We ran r2SCAN+U+rVV10 on the lithium silver manganese iodide LiAgMnI$_4$ in I$\bar{4}$ and found that its rms displacement at 298 K (I, c) is 0.187 Å and its rms displacement at 298 K (I, perpendicular to c) is 0.185 Å.
We ran r2SCAN on KBH4 in P42/nmc and found that its rms displacement at 298 K (K, c) is 0.153 Å, its rms displacement at 298 K (K, perpendicular to c) is 0.156 Å, its rms displacement at 298 K (B, c) is 0.155 Å, its rms displacement at 298 K (B, perpendicular to c) is 0.151 Å, its rms displacement at 298 K (H, c) is 0.216 Å and its rms displacement at 298 K (H, perpendicular to c) is 0.214 Å.
We ran r2SCAN+rVV10 on the lanthanum scandium antimonide LaScSb in I4/mmm and found that its rms displacement at 298 K (La, c) is 0.089 Å, its rms displacement at 298 K (La, perpendicular to c) is 0.088 Å, its rms displacement at 298 K (Sc, c) is 0.089 Å, its rms displacement at 298 K (Sc, perpendicular to c) is 0.115 Å, its rms displacement at 298 K (Sb, c) is 0.087 Å and its rms displacement at 298 K (Sb, perpendicular to c) is 0.087 Å.
When the calcium indium phosphide CaIn$_2$P$_2$ in R$\bar{3}$m is calculated with r2SCAN+rVV10, the rms displacement at 298 K (Ca, c) is 0.103 Å, the rms displacement at 298 K (Ca, perpendicular to c) is 0.095 Å, the rms displacement at 298 K (In, c) is 0.090 Å, the rms displacement at 298 K (In, perpendicular to c) is 0.097 Å, the rms displacement at 298 K (P, c) is 0.096 Å and the rms displacement at 298 K (P, perpendicular to c) is 0.084 Å.
When CuAlTeS in I2$_1$2$_1$2$_1$ is calculated with r2SCAN, the rms displacement at 298 K (Cu, a) is 0.139 Å, the rms displacement at 298 K (Cu, b) is 0.133 Å, the rms displacement at 298 K (Cu, c) is 0.127 Å, the rms displacement at 298 K (Al, a) is 0.097 Å, the rms displacement at 298 K (Al, b) is 0.103 Å and the rms displacement at 298 K (Al, c) is 0.097 Å.
We ran r2SCAN on intermetallic Mn$_3$Co$_4$Ga in I4/mmm and found that its rms displacement at 298 K (Mn, c) is 0.060 Å, its rms displacement at 298 K (Mn, perpendicular to c) is 0.059 Å, its rms displacement at 298 K (Co, c) is 0.061 Å, its rms displacement at 298 K (Co, perpendicular to c) is 0.061 Å, its rms displacement at 298 K (Ga, c) is 0.063 Å and its rms displacement at 298 K (Ga, perpendicular to c) is 0.064 Å.
When the copper zinc fluoride CuZn$_2$F$_6$ in P2$_1$/c is calculated with r2SCAN, the rms displacement at 298 K (Cu, a) is 0.082 Å, the rms displacement at 298 K (Cu, b) is 0.116 Å, the rms displacement at 298 K (Cu, c) is 0.090 Å, the rms displacement at 298 K (Zn, a) is 0.088 Å, the rms displacement at 298 K (Zn, b) is 0.106 Å and the rms displacement at 298 K (Zn, c) is 0.093 Å.
When the yttrium copper sulfide YCu$_3$S$_3$ in P$\bar{3}$1m is calculated with r2SCAN, the rms displacement at 298 K (Y, c) is 0.083 Å, the rms displacement at 298 K (Y, perpendicular to c) is 0.082 Å, the rms displacement at 298 K (Cu, c) is 0.125 Å, the rms displacement at 298 K (Cu, perpendicular to c) is 0.121 Å, the rms displacement at 298 K (S, c) is 0.090 Å and the rms displacement at 298 K (S, perpendicular to c) is 0.087 Å.
We ran r2SCAN+U on the magnesium tantalum vanadium oxide Mg$_2$TaVO$_6$ in R3 and found that its rms displacement at 298 K (Mg, c) is 0.078 Å, its rms displacement at 298 K (Mg, perpendicular to c) is 0.071 Å, its rms displacement at 298 K (Ta, c) is 0.055 Å, its rms displacement at 298 K (Ta, perpendicular to c) is 0.056 Å, its rms displacement at 298 K (V, c) is 0.060 Å and its rms displacement at 298 K (V, perpendicular to c) is 0.059 Å.
We ran r2SCAN+U on maricite-type NaFePO$_4$ and found that its rms displacement at 298 K (P, a) is 0.065 Å, its rms displacement at 298 K (P, b) is 0.076 Å, its rms displacement at 298 K (P, c) is 0.066 Å, its rms displacement at 298 K (O, a) is 0.099 Å, its rms displacement at 298 K (O, b) is 0.095 Å and its rms displacement at 298 K (O, c) is 0.094 Å.
When the niobium selenide Nb$_2$Se in C2/m is calculated with r2SCAN, the rms displacement at 298 K (Nb, a) is 0.066 Å, the rms displacement at 298 K (Nb, b) is 0.067 Å, the rms displacement at 298 K (Nb, c) is 0.065 Å, the rms displacement at 298 K (Se, a) is 0.074 Å, the rms displacement at 298 K (Se, b) is 0.068 Å and the rms displacement at 298 K (Se, c) is 0.073 Å.
We ran r2SCAN on SrZnAsF in P4/nmm and found that its rms displacement at 298 K (F, c) is 0.107 Å and its rms displacement at 298 K (F, perpendicular to c) is 0.100 Å.
We ran r2SCAN+rVV10 on the calcium copper vanadium telluride CaCuVTe$_3$ in P2$_1$/m and found that its rms displacement at 298 K (Ca, a) is 0.127 Å, its rms displacement at 298 K (Ca, b) is 0.103 Å, its rms displacement at 298 K (Ca, c) is 0.140 Å, its rms displacement at 298 K (Cu, a) is 0.148 Å, its rms displacement at 298 K (Cu, b) is 0.155 Å and its rms displacement at 298 K (Cu, c) is 0.136 Å.
We ran r2SCAN on Er3BeCrS7 in P63 and found that its rms displacement at 298 K (Er, c) is 0.087 Å, its rms displacement at 298 K (Er, perpendicular to c) is 0.089 Å, its rms displacement at 298 K (Be, c) is 0.086 Å, its rms displacement at 298 K (Be, perpendicular to c) is 0.097 Å, its rms displacement at 298 K (Cr, c) is 0.073 Å and its rms displacement at 298 K (Cr, perpendicular to c) is 0.075 Å.
We ran r2SCAN on Er3Ag3Ga8 in Immm and found that its rms displacement at 298 K (Er, a) is 0.084 Å, its rms displacement at 298 K (Er, b) is 0.095 Å, its rms displacement at 298 K (Er, c) is 0.080 Å, its rms displacement at 298 K (Ag, a) is 0.107 Å, its rms displacement at 298 K (Ag, b) is 0.104 Å and its rms displacement at 298 K (Ag, c) is 0.098 Å.
When ZnAlAsSe in R3m is calculated with r2SCAN, the rms displacement at 298 K (Zn, c) is 0.102 Å, the rms displacement at 298 K (Zn, perpendicular to c) is 0.114 Å, the rms displacement at 298 K (Al, c) is 0.094 Å, the rms displacement at 298 K (Al, perpendicular to c) is 0.092 Å, the rms displacement at 298 K (As, c) is 0.091 Å and the rms displacement at 298 K (As, perpendicular to c) is 0.086 Å.
We ran r2SCAN+U on FeSc(AsO$_4$)$_2$ in I$\bar{4}$m2 and found that its rms displacement at 298 K (Fe, c) is 0.086 Å, its rms displacement at 298 K (Fe, perpendicular to c) is 0.076 Å, its rms displacement at 298 K (Sc, c) is 0.065 Å, its rms displacement at 298 K (Sc, perpendicular to c) is 0.065 Å, its rms displacement at 298 K (As, c) is 0.053 Å and its rms displacement at 298 K (As, perpendicular to c) is 0.065 Å.
When LaMnOSe$_2$ in C2/m is calculated with r2SCAN, the rms displacement at 298 K (O, a) is 0.098 Å, the rms displacement at 298 K (O, b) is 0.086 Å, the rms displacement at 298 K (O, c) is 0.093 Å, the rms displacement at 298 K (Se, a) is 0.091 Å, the rms displacement at 298 K (Se, b) is 0.097 Å and the rms displacement at 298 K (Se, c) is 0.093 Å.
When Cs$_2$KMn(CN)$_6$ in P2$_1$/c is calculated with r2SCAN, the rms displacement at 298 K (N, a) is 0.237 Å, the rms displacement at 298 K (N, b) is 0.227 Å and the rms displacement at 298 K (N, c) is 0.251 Å.
We ran r2SCAN+U on PbCrO(BO$_3$) in Pnma and found that its rms displacement at 298 K (Pb, a) is 0.088 Å, its rms displacement at 298 K (Pb, b) is 0.090 Å, its rms displacement at 298 K (Pb, c) is 0.073 Å, its rms displacement at 298 K (Cr, a) is 0.072 Å, its rms displacement at 298 K (Cr, b) is 0.054 Å and its rms displacement at 298 K (Cr, c) is 0.064 Å.
When the copper magnesium rhodium oxide CuMgRhO$_4$ in Imma is calculated with r2SCAN, the rms displacement at 298 K (Rh, a) is 0.057 Å, the rms displacement at 298 K (Rh, b) is 0.054 Å, the rms displacement at 298 K (Rh, c) is 0.059 Å, the rms displacement at 298 K (O, a) is 0.074 Å, the rms displacement at 298 K (O, b) is 0.073 Å and the rms displacement at 298 K (O, c) is 0.077 Å.
When NiPt(BO$_3$)$_2$ in R$\bar{3}$ is calculated with r2SCAN+U, the rms displacement at 298 K (O, c) is 0.079 Å and the rms displacement at 298 K (O, perpendicular to c) is 0.062 Å.
When the barium copper zirconium sulfide Ba$_2$Cu$_2$ZrS$_5$ in C2/m is calculated with r2SCAN, the rms displacement at 298 K (Ba, a) is 0.105 Å, the rms displacement at 298 K (Ba, b) is 0.088 Å, the rms displacement at 298 K (Ba, c) is 0.128 Å, the rms displacement at 298 K (Cu, a) is 0.108 Å, the rms displacement at 298 K (Cu, b) is 0.124 Å and the rms displacement at 298 K (Cu, c) is 0.104 Å.
We ran r2SCAN on RbGaH2AsO4F3 in C2/c and found that its rms displacement at 298 K (Rb, a) is 0.120 Å, its rms displacement at 298 K (Rb, b) is 0.163 Å, its rms displacement at 298 K (Rb, c) is 0.165 Å, its rms displacement at 298 K (Ga, a) is 0.085 Å, its rms displacement at 298 K (Ga, b) is 0.115 Å and its rms displacement at 298 K (Ga, c) is 0.085 Å.